Computed values

At the GGA-PBEsol level, the band of the Si-P stretch of PH2 bonded to Si (mixed with the motion of the slab's own bonds; one mode per cell) at the reacting site after the step PH3(g) → PH2* + H* (at the two atoms of one dimer (bare Si and bare Si)) on clean, 2×1-reconstructed (001) face of silicon (simulation cell of 2.4 nm²) (remark: the product may have lower forms) shows a bond length averaged over the stretching bonds of 2.273 Å.
At the r2SCAN+rVV10 level, the band of the C-C stretch of CH bonded to two C and Hf (mixed with the skeletal bend at Hf bonded to five C, two N and O; the lower in wavenumber of 2 such; one mode per cell) at the reacting site before the step O-H* + O-Hf(C5H5)(NMe2)2* → (O)2Hf(C5H5)(NMe2)* + HNMe2 (earlier: HfCp(NMe2)3 binds at O-H and loses NMe2 as HNMe2) on amorphous SiO2 with 4.1 OH per nm² (1.5 nm² cell) (remark: one small patch, and a learned potential made the glass) shows a bond length averaged over the stretching bonds of 1.416 Å, a Cartesian interatomic force constant along the bond of 29.0 eV/Å² and a proportion of the band due to the named motion of 64 %.
At the r2SCAN+rVV10 level, the band of the O-H stretch of hydrogen-bonded OH bonded to two La (one mode per cell) on hydroxylated hexagonal La2O3(0001), with 10.0 OH per nm² (1.2 nm² cell) (remark: one of several forms of this termination) shows a bond length averaged over the stretching bonds of 0.969 Å, a Cartesian interatomic force constant along the bond of 46.4 eV/Å² and a H-bond contact distance between H and O of 2.12 Å.
According to rev-vdW-DF2, the band of the N-C stretch of CH2 bonded to C and N (mixed with the N-C stretch of CH3 bonded to N; skeletal bend at Hf bonded to Ge and three N; one mode per cell) at the reacting site after the step Ge-H* + Hf(NEtMe)4 → Ge-Hf(NEtMe)3* + HNEtMe on Ge(100)-(2×1) with the dangling bond of each dimer atom saturated by H (simulation cell of 1.3 nm²) (remark: the product may have lower forms) has a bond length averaged over the stretching bonds of 1.459 Å.
According to rev-vdW-DF2, the band of the symmetric C-H stretch of CH2 bonded to C and S (one mode per cell) at the reacting site after the step EtSH → SEt* + H* (EtSH dissociates at a bond to H) on clean Co(0001) (simulation cell of 0.8 nm²) (remark: the product may have lower forms) has a bond length averaged over the stretching bonds of 1.101 Å.
According to r2SCAN+rVV10, the band of the antisymmetric Si-H stretch of SiH3 bonded to O (2 modes per cell) at the reacting site after the step O-H* + SiH3(NSi2H6) → O-SiH3* + disilazane on OH-terminated α-Al$_2$O$_3$(0001) with 15.3 bridging OH nm⁻² (simulation cell of 1.4 nm²) (remark: the product may have lower forms) has a bond length averaged over the stretching bonds of 1.488 Å and a Cartesian interatomic force constant along the bond of 15.8 eV/Å².
According to GGA-PBEsol, the band of the C-H stretch of CH2 bonded to C and N (the 3rd highest in wavenumber of 3 such; one mode per cell) at the reacting site after the step Hf(NEtMe)4 → Hf(NEtMe)3* + NEtMe* on bare (0001) facet of β-phase Si$_3$N$_4$ (simulation cell of 1.5 nm²) (remark: the product may have lower forms) has a bond length averaged over the stretching bonds of 1.122 Å.
According to rev-vdW-DF2, the band of the symmetric Mo-O stretch of O bonded to In and Mo (mixed with the skeletal bend at In bonded to six O; one mode per cell) at the reacting site after the step O-H* + MoO2Cl2 → O-MoO2Cl* + HCl on hydroxylated bixbyite In2O3(111), with 3.4 bridging OH per nm² (1.8 nm² cell) (remark: the product may have lower forms) has a bond length averaged over the stretching bonds of 1.739 Å.